Relaxed structures from a DFT study of Sn on Ga's site at the As core of the Frank partial of vacancy type in GaAs (F-43m)

They can include metastable forms and reference structures, such as a clean host or a free molecule. Learned potentials proposed many of the starting structures, and made any amorphous part.

The defect in the dipole's cell (As308Ga307Sn), relaxed in r2SCAN:
616
Lattice="21.3215 -21.2769 -1.8854 20.0624 21.2769 1.9412 0 0 16.0337" pbc="T T T"
As 23.97 -11.878 0.045
Ga 26.288 -11.043 0.025
As 26.291 -8.584 0.029
As 12.428 -7.908 0.047
Ga 21.701 -7.755 0.047
Ga 28.537 -7.615 0.006
As 33.067 -7.453 0.034
Ga 14.803 -7.377 0.044
Ga 7.866 -6.618 0.04
As 21.708 -5.309 0.047
As 28.511 -5.205 0.021
As 14.825 -4.941 0.035
Ga 24.009 -4.542 0.037
As 7.912 -4.158 0.041
Ga 30.555 -3.88 0.035
As 35.277 -3.733 0.05
Ga 10.26 -3.523 0
Ga 3.361 -2.949 0.021
As 24.107 -2.108 0.035
Ga 29.544 -1.694 0.034
Ga 26.369 -1.219 0.023
As 3.52 -0.467 0.018
As 37.704 -0.354 0.046
As 19.106 -18.343 0.086
Ga 21.496 -17.583 0.088
As 21.584 -15.119 0.066
Ga 23.943 -14.343 0.054
Ga 16.947 -14.1 0.07
As 17.001 -11.635 0.062
Ga 19.348 -10.949 0.058
Ga 12.425 -10.371 0.056
As 19.379 -8.499 0.055
Ga 35.271 -6.26 0.052
Ga 17.177 -4.325 0.054
Ga 37.636 -2.85 0.053
As 17.217 -1.903 0.057
Ga 19.543 -1.17 0.052
Ga 8.378 0.177 0.073
Sn 12.582 -0.634 0.169
Ga 14.992 2.145 0.228
As 12.628 1.865 0.931
Ga 9.463 7.575 1.793
As 7.353 6.191 1.944
As 14.09 7.661 1.926
As 9.528 10.034 1.877
As 16.306 11.031 1.95
Ga 11.681 11.334 1.914
Ga 27.456 -14.288 2.04
As 27.471 -11.785 2.041
Ga 22.817 -11.048 2.05
Ga 29.683 -10.622 2.018
As 22.842 -8.589 2.046
As 29.758 -8.158 2.032
Ga 25.151 -7.768 2.035
As 8.96 -7.556 2.049
Ga 31.889 -6.785 2.043
As 25.152 -5.316 2.036
Ga 27.41 -4.385 2.023
As 31.885 -4.272 2.041
As 4.495 -3.831 2.032
Ga 6.881 -3.155 2.039
Ga 34.052 -2.933 2.046
As 20.68 -2.013 2.048
As 27.733 -1.954 2.027
Ga 22.991 -1.245 2.037
As 34.061 -0.304 2.037
Ga 4.779 0.316 2.036
Ga 38.954 0.453 2.043
Ga 31.875 0.996 2.028
As 22.992 1.184 2.042
Ga 25.299 1.96 2.028
As 4.962 2.819 2.011
As 32.156 3.48 2.019
Ga 7.372 3.614 2.021
Ga 34.541 4.033 2.02
As 25.304 4.368 2.019
As 18.542 4.532 2.046
Ga 27.649 4.938 2.017
Ga 20.83 5.312 2.025
As 34.651 6.52 2.007
As 27.726 7.372 2
As 20.847 7.75 1.991
Ga 30.106 7.877 2.003
Ga 23.161 8.491 1.993
Ga 16.336 8.589 1.964
As 30.122 10.335 1.992
As 23.188 10.933 1.978
Ga 25.528 11.62 1.983
Ga 18.612 11.872 1.962
As 25.563 14.064 1.972
As 18.637 14.327 1.952
Ga 20.978 15.112 1.961
As 21.047 17.57 1.954
As 22.674 -18.407 2.101
Ga 17.937 -17.492 2.088
As 25.115 -15.147 2.067
As 18.063 -15.013 2.073
Ga 20.425 -14.28 2.071
As 20.481 -11.816 2.06
As 13.542 -11.321 2.05
Ga 15.898 -10.711 2.062
As 15.917 -8.26 2.058
Ga 18.267 -7.62 2.056
Ga 11.314 -6.955 2.051
As 18.288 -5.182 2.057
As 11.316 -4.482 2.063
Ga 20.605 -4.451 2.05
Ga 13.722 -4.149 2.068
Ga 16.146 -1.07 2.095
As 7.104 -0.643 2.07
As 16.264 1.324 2.113
Ga 18.531 2.102 2.066
Ga 13.99 5.267 2.133
As 13.792 -1.751 2.219
As 11.561 4.758 2.538
As 12.749 1.52 3.433
As 10.845 6.893 3.668
Ga 12.894 8.284 3.91
As 12.889 10.717 3.926
As 15.146 14.253 3.943
As 17.501 17.602 3.946
As 19.973 20.879 3.937
Ga 26.273 -11.039 4.045
Ga 12.44 -10.39 4.048
As 26.28 -8.578 4.045
As 12.451 -7.94 4.029
Ga 28.511 -7.581 4.028
As 33.071 -7.466 4.045
As 21.714 -5.311 4.049
As 28.495 -5.182 4.037
Ga 24.014 -4.544 4.041
Ga 30.553 -3.88 4.044
As 35.275 -3.735 4.048
Ga 3.347 -2.957 4.029
As 24.109 -2.109 4.039
Ga 29.544 -1.694 4.025
Ga 26.373 -1.224 4.038
As 3.471 -0.473 4.008
As 37.702 -0.353 4.044
Ga 1.144 0.397 3.999
As 30.535 0.503 4.038
Ga 35.356 0.516 4.03
As 26.403 1.157 4.04
Ga 21.866 2.025 4.048
As 35.616 3.047 4.026
Ga 3.748 3.65 3.995
As 28.737 4.126 4.04
As 21.919 4.459 4.036
Ga 31.126 4.486 4.035
Ga 24.224 5.202 4.039
Ga 17.432 5.353 4.048
As 31.21 6.945 4.012
Ga 33.575 7.492 4.008
As 24.273 7.631 3.998
As 17.438 7.785 3.988
Ga 26.613 8.289 3.984
Ga 19.735 8.593 3.996
As 26.642 10.721 3.981
As 19.747 11.04 3.973
Ga 29.017 11.265 3.995
Ga 15.129 11.776 3.952
Ga 22.074 11.805 3.98
As 22.117 14.259 3.969
Ga 24.471 14.977 3.978
Ga 17.465 15.134 3.954
Ga 19.873 18.403 3.952
As 19.1 -18.343 4.098
Ga 21.489 -17.582 4.104
As 21.578 -15.118 4.081
Ga 23.934 -14.341 4.072
Ga 16.946 -14.108 4.073
As 23.959 -11.875 4.06
As 17.002 -11.643 4.061
Ga 19.349 -10.952 4.062
As 19.382 -8.502 4.056
Ga 21.705 -7.757 4.05
Ga 14.817 -7.377 4.078
Ga 7.861 -6.623 4.055
Ga 35.272 -6.262 4.057
As 14.845 -4.942 4.094
Ga 17.194 -4.33 4.071
As 7.901 -4.155 4.063
Ga 37.634 -2.849 4.059
As 17.272 -1.909 4.084
Ga 19.58 -1.164 4.06
As 19.568 1.268 4.095
Ga 15.049 2.12 4.055
As 8.545 2.612 4.052
As 15.171 4.514 4.093
Ga 10.273 -3.632 4.17
Ga 12.678 -0.764 4.2
Ga 8.231 0.104 4.163
Ga 11.009 3.117 4.269
Ga 28.617 1.834 4.797
As 10.334 -1.224 4.85
Ga 9.555 7.323 5.796
As 9.596 9.876 5.834
As 7.345 6.143 5.904
As 13.992 7.531 5.943
Ga 11.681 11.311 5.928
Ga 27.492 -14.314 6.05
As 27.486 -11.804 6.036
Ga 29.713 -10.668 5.958
As 29.771 -8.188 6.004
Ga 25.146 -7.761 6.049
Ga 31.887 -6.783 6.041
As 25.148 -5.31 6.049
Ga 27.405 -4.377 6.044
As 31.886 -4.266 6.048
As 4.468 -3.844 6.04
As 27.745 -1.949 6.042
Ga 22.995 -1.255 6.047
As 34.125 -0.334 6.046
Ga 4.655 0.333 6.031
Ga 31.936 0.876 6.038
As 22.952 1.172 6.047
Ga 25.229 1.92 6.034
As 4.947 2.819 6.001
As 32.153 3.417 6.027
Ga 7.375 3.589 6.03
Ga 34.528 4.022 6.027
As 25.345 4.35 6.025
Ga 27.675 5.071 6.022
Ga 20.81 5.299 6.04
As 34.65 6.51 6.012
As 27.711 7.467 6.008
As 20.858 7.741 5.997
Ga 30.109 7.892 6.011
Ga 16.247 8.521 5.982
Ga 23.169 8.491 6
As 30.132 10.344 6.001
As 23.188 10.93 5.986
As 16.28 10.984 5.962
Ga 25.533 11.597 5.992
Ga 18.589 11.848 5.973
As 25.562 14.048 5.985
As 18.623 14.31 5.962
Ga 20.966 15.101 5.969
As 21.035 17.561 5.962
As 22.683 -18.405 6.11
Ga 17.933 -17.489 6.098
As 25.133 -15.146 6.072
As 18.058 -15.01 6.084
Ga 20.419 -14.277 6.082
As 20.475 -11.813 6.071
As 13.543 -11.331 6.057
Ga 22.81 -11.043 6.063
Ga 15.904 -10.738 6.068
As 22.838 -8.584 6.059
As 15.935 -8.296 6.062
As 8.973 -7.566 6.057
Ga 18.277 -7.634 6.064
Ga 11.362 -7.088 6.057
As 18.304 -5.2 6.065
As 11.407 -4.663 6.072
Ga 20.614 -4.462 6.057
Ga 13.74 -4.007 6.094
Ga 6.841 -3.163 6.07
Ga 34.069 -2.948 6.054
As 20.69 -2.028 6.06
Ga 16.2 -1.031 6.091
As 6.916 -0.636 6.097
Ga 38.94 0.454 6.054
Ga 18.394 2.112 6.085
As 18.51 4.539 6.071
Ga 13.891 5.082 6.08
As 13.849 -1.559 6.176
As 16.064 1.372 6.153
As 12.104 3.443 6.394
Ga 28.616 1.836 7.27
As 10.368 -1.206 7.416
As 10.704 6.855 7.85
Ga 12.822 8.201 7.94
As 12.871 10.665 7.937
As 19.961 20.881 7.948
Ga 26.286 -11.041 8.044
As 26.288 -8.582 8.047
Ga 28.535 -7.614 8.023
As 28.507 -5.204 8.038
Ga 10.29 -3.639 8.003
Ga 3.339 -2.954 8.042
Ga 26.373 -1.219 8.041
As 3.444 -0.469 8.036
Ga 8.295 0.168 8.018
Ga 1.128 0.399 8.019
As 30.533 0.504 8.037
As 26.403 1.161 8.03
As 35.613 3.047 8.035
Ga 3.766 3.653 8.006
As 28.736 4.131 8.009
As 21.926 4.456 8.038
Ga 31.126 4.484 8.016
Ga 24.23 5.2 8.011
As 31.211 6.942 8.013
Ga 33.576 7.486 8.012
As 24.27 7.629 8.009
As 17.447 7.783 7.982
Ga 26.611 8.283 8.028
Ga 19.74 8.589 7.99
As 26.639 10.715 8.007
As 19.747 11.036 7.979
Ga 29.013 11.258 8.005
Ga 15.106 11.759 7.957
Ga 22.072 11.8 7.986
As 15.136 14.245 7.952
As 22.109 14.252 7.977
Ga 24.46 14.967 7.984
Ga 17.457 15.129 7.961
As 17.493 17.599 7.953
Ga 19.865 18.403 7.961
As 19.102 -18.342 8.105
Ga 21.491 -17.581 8.109
As 21.582 -15.117 8.086
Ga 23.941 -14.34 8.076
Ga 16.947 -14.104 8.089
As 23.967 -11.875 8.064
As 17.002 -11.639 8.08
Ga 19.348 -10.951 8.076
Ga 12.44 -10.426 8.07
As 19.381 -8.5 8.074
As 12.463 -7.986 8.063
Ga 21.702 -7.755 8.065
As 33.066 -7.454 8.051
Ga 14.824 -7.399 8.056
Ga 7.868 -6.628 8.061
Ga 35.27 -6.26 8.069
As 21.711 -5.309 8.066
As 14.865 -4.97 8.053
Ga 24.011 -4.542 8.055
Ga 17.205 -4.334 8.068
As 7.915 -4.163 8.06
Ga 30.553 -3.881 8.053
As 35.275 -3.734 8.067
Ga 37.633 -2.85 8.071
As 24.112 -2.107 8.054
As 17.285 -1.915 8.082
Ga 29.544 -1.694 8.05
Ga 19.588 -1.171 8.07
As 37.701 -0.353 8.066
Ga 35.356 0.516 8.06
As 19.579 1.261 8.054
Ga 21.872 2.022 8.052
As 8.583 2.804 8.057
As 15.112 4.522 8.12
Ga 17.386 5.353 8.08
Ga 12.688 -0.607 8.166
Ga 10.721 4.338 8.181
Ga 14.947 2.117 8.252
As 12.603 1.735 8.925
Ga 9.466 7.565 9.805
As 14.091 7.658 9.942
As 9.53 10.027 9.893
Ga 11.68 11.333 9.931
Ga 29.682 -10.623 10.031
As 29.757 -8.158 10.047
Ga 11.342 -7.025 10.035
As 11.36 -4.59 10.029
Ga 27.408 -4.385 10.042
Ga 13.742 -4.123 10.049
As 4.49 -3.834 10.041
As 27.732 -1.953 10.049
As 7.034 -0.629 10.03
Ga 4.739 0.319 10.01
Ga 31.875 0.996 10.047
Ga 25.3 1.959 10.045
As 4.958 2.819 10.023
As 32.155 3.479 10.037
Ga 7.383 3.592 10.049
Ga 34.541 4.032 10.038
As 25.302 4.366 10.036
Ga 27.648 4.933 10.034
Ga 20.828 5.31 10.039
As 7.357 6.179 9.956
As 34.651 6.518 10.025
As 27.723 7.366 10.017
As 20.846 7.749 10.007
Ga 30.104 7.869 10.019
Ga 23.16 8.489 10.009
Ga 16.335 8.587 9.979
As 30.125 10.324 10.01
As 23.186 10.93 9.995
As 16.304 11.028 9.966
Ga 25.526 11.615 10
Ga 18.609 11.87 9.979
As 25.563 14.059 9.99
As 18.631 14.324 9.969
Ga 20.971 15.108 9.978
As 21.032 17.565 9.97
As 22.679 -18.408 10.117
Ga 17.937 -17.491 10.108
As 25.118 -15.149 10.083
As 18.062 -15.012 10.094
Ga 20.425 -14.279 10.091
Ga 27.461 -14.294 10.052
As 20.479 -11.815 10.08
As 27.472 -11.788 10.055
As 13.545 -11.334 10.082
Ga 22.815 -11.047 10.07
Ga 15.9 -10.718 10.082
As 22.841 -8.588 10.067
As 15.923 -8.269 10.08
Ga 25.15 -7.767 10.054
As 8.967 -7.564 10.066
Ga 18.271 -7.623 10.077
Ga 31.888 -6.785 10.059
As 25.15 -5.315 10.056
As 18.295 -5.186 10.083
Ga 20.61 -4.453 10.072
As 31.885 -4.271 10.059
Ga 6.874 -3.143 10.053
Ga 34.052 -2.932 10.064
As 20.694 -2.015 10.077
As 13.801 -1.73 10.062
Ga 23.001 -1.245 10.061
Ga 16.141 -1.085 10.072
As 34.062 -0.304 10.056
Ga 38.948 0.454 10.068
As 22.993 1.183 10.059
As 16.27 1.313 10.114
Ga 18.528 2.099 10.077
As 18.541 4.529 10.06
Ga 13.991 5.264 10.145
As 11.572 4.744 10.567
As 10.298 -1.252 11.23
As 12.772 1.499 11.432
As 10.846 6.884 11.682
Ga 12.893 8.28 11.924
As 12.889 10.714 11.942
Ga 28.512 -7.581 12.044
Ga 10.259 -3.544 11.999
Ga 3.354 -2.954 12.042
Ga 29.543 -1.694 12.043
Ga 12.548 -0.836 11.985
As 3.492 -0.472 12.023
Ga 1.16 0.395 12.021
Ga 15.052 2.119 12.048
As 35.615 3.048 12.046
Ga 3.755 3.646 12.012
As 31.21 6.943 12.03
Ga 33.577 7.484 12.032
As 24.271 7.629 12.014
As 17.439 7.786 12.004
Ga 26.611 8.284 12
Ga 19.735 8.593 12.013
As 26.639 10.715 11.997
As 19.746 11.039 11.99
Ga 29.014 11.26 12.01
Ga 15.128 11.774 11.969
Ga 22.072 11.804 11.996
As 15.145 14.252 11.96
As 22.114 14.257 11.985
Ga 24.467 14.976 11.993
Ga 17.463 15.133 11.972
As 17.497 17.601 11.963
Ga 19.868 18.403 11.973
As 19.962 20.88 11.967
As 19.106 -18.343 12.115
Ga 21.496 -17.586 12.12
As 21.581 -15.121 12.098
Ga 23.939 -14.344 12.089
Ga 16.946 -14.106 12.095
As 23.961 -11.878 12.077
As 17 -11.64 12.086
Ga 19.348 -10.951 12.084
Ga 26.274 -11.041 12.06
Ga 12.439 -10.385 12.076
As 26.281 -8.58 12.061
As 19.38 -8.5 12.081
As 12.445 -7.934 12.058
Ga 21.703 -7.756 12.072
As 33.072 -7.466 12.061
Ga 14.811 -7.371 12.087
Ga 7.86 -6.613 12.068
Ga 35.272 -6.262 12.074
As 21.711 -5.31 12.074
As 28.496 -5.182 12.055
As 14.832 -4.936 12.092
Ga 24.013 -4.544 12.063
Ga 17.184 -4.327 12.088
As 7.899 -4.152 12.071
Ga 30.553 -3.879 12.062
As 35.276 -3.734 12.066
Ga 37.635 -2.849 12.078
As 24.108 -2.11 12.066
As 17.257 -1.907 12.082
Ga 19.568 -1.164 12.076
Ga 26.371 -1.225 12.061
As 37.704 -0.353 12.069
Ga 8.356 0.028 12.066
As 30.534 0.503 12.056
Ga 35.357 0.517 12.052
As 26.402 1.156 12.059
As 19.564 1.267 12.109
Ga 21.863 2.023 12.064
As 8.559 2.578 12.059
As 28.736 4.124 12.058
As 15.177 4.512 12.104
As 21.916 4.457 12.051
Ga 31.125 4.484 12.053
Ga 24.223 5.199 12.056
Ga 17.435 5.354 12.062
Ga 11.023 3.071 12.27
Ga 28.615 1.834 12.816
Ga 9.55 7.327 13.802
As 9.595 9.878 13.848
As 7.35 6.137 13.916
Ga 11.681 11.311 13.943
Ga 29.712 -10.667 13.972
As 29.772 -8.187 14.02
As 11.33 -4.542 14.035
As 13.777 -1.576 14.02
Ga 4.749 0.31 14.023
As 4.965 2.809 14.011
As 32.153 3.417 14.045
Ga 7.391 3.576 14.028
Ga 34.527 4.024 14.049
As 25.343 4.349 14.042
Ga 27.674 5.07 14.039
As 34.649 6.512 14.039
As 13.992 7.529 13.958
As 27.71 7.468 14.025
As 20.857 7.739 14.014
Ga 30.109 7.893 14.028
Ga 16.247 8.521 13.997
Ga 23.169 8.49 14.017
As 30.13 10.346 14.018
As 23.188 10.93 14.003
As 16.28 10.984 13.979
Ga 25.532 11.598 14.007
Ga 18.589 11.849 13.99
As 25.562 14.048 13.997
As 18.624 14.31 13.979
Ga 20.968 15.102 13.986
As 21.04 17.563 13.977
As 22.695 -18.408 14.126
Ga 17.936 -17.49 14.115
As 25.139 -15.154 14.087
As 18.06 -15.01 14.102
Ga 20.421 -14.278 14.098
Ga 27.496 -14.316 14.06
As 20.477 -11.814 14.089
As 27.488 -11.806 14.051
As 13.536 -11.312 14.089
Ga 22.812 -11.044 14.08
Ga 15.898 -10.725 14.089
As 22.839 -8.585 14.077
As 15.92 -8.28 14.084
Ga 25.147 -7.763 14.066
As 8.971 -7.552 14.07
Ga 18.267 -7.628 14.085
Ga 11.341 -6.986 14.053
Ga 31.888 -6.783 14.057
As 25.15 -5.312 14.068
As 18.287 -5.192 14.088
Ga 20.603 -4.46 14.078
Ga 27.406 -4.378 14.062
As 31.887 -4.267 14.065
Ga 13.693 -4.025 14.082
As 4.488 -3.833 14.051
Ga 6.867 -3.133 14.08
Ga 34.069 -2.948 14.071
As 20.668 -2.025 14.083
As 27.746 -1.95 14.062
Ga 22.979 -1.255 14.069
Ga 16.145 -1.033 14.068
As 7.041 -0.621 14.091
As 34.124 -0.334 14.064
Ga 38.955 0.453 14.076
Ga 31.935 0.877 14.057
As 22.947 1.172 14.065
Ga 25.226 1.919 14.052
Ga 18.389 2.108 14.1
As 18.509 4.537 14.086
Ga 13.899 5.079 14.091
Ga 20.81 5.297 14.057
As 16.053 1.371 14.155
As 12.097 3.456 14.41
As 10.252 -1.184 15.316
Ga 28.615 1.837 15.289
As 10.694 6.875 15.864
Ga 1.179 0.394 16.037
As 26.401 1.161 16.047
Ga 3.778 3.643 16.013
As 28.735 4.132 16.027
Ga 31.126 4.487 16.033
Ga 24.229 5.2 16.029
As 31.21 6.946 16.031
Ga 33.573 7.498 16.037
As 24.272 7.631 16.027
As 17.451 7.792 15.999
Ga 12.824 8.202 15.955
Ga 26.613 8.288 16.045
Ga 19.745 8.595 16.007
As 12.871 10.666 15.954
As 26.641 10.721 16.023
As 19.751 11.041 15.995
Ga 29.016 11.27 16.02
Ga 15.107 11.76 15.974
Ga 22.076 11.806 16.003
As 15.139 14.246 15.969
As 22.116 14.259 15.993
Ga 24.468 14.978 15.996
Ga 17.46 15.13 15.979
As 17.5 17.601 15.971
Ga 19.876 18.403 15.979
As 19.984 20.88 15.973
As 30.532 0.505 16.054
Ga 35.358 0.515 16.076
As 19.569 1.261 16.072
Ga 21.867 2.021 16.071
As 8.585 2.823 16.08
As 35.616 3.046 16.053
As 15.124 4.545 16.137
As 21.925 4.456 16.056
Ga 17.4 5.365 16.096
Ga 10.695 4.369 16.177
